| formula | system | method | remark | ²⁹Si Fermi contact term [MHz] | b(²⁹Si) (A∥ = a + 2b) [MHz] |
|---|---|---|---|---|---|
| diamond cubic silicon | substitutional zinc atom paired with a substitutional bismuth atom (Zn_{Si}–Bi_{Si}), charge 0, spin 1/2, about Cs symmetry, nucleus: Si with 3 Si at 2.33 to 2.34 Å and 1 Zn at 2.44 Å, with the most spin | r2SCAN on HSE06 geometries | probably depends on the cell's size; the isotropic part lacks core polarization | -64.7 | -25.6 |